Computed values

Ba2LaAl2P4 (space group C2/m) by r²SCAN+rVV10 => phosphorus 3p occupation number per atom 4.2, band center ε_3p − EF of occupied P states -3.63 eV
monoclinic Cu4 In2 La3 (space group C2/m, #12) by r²SCAN => reflectivity (450 nm) 46 %, reflectivity (550 nm) 56 %, reflectivity (633 nm) 61 %, reflectivity (650 nm) 61 %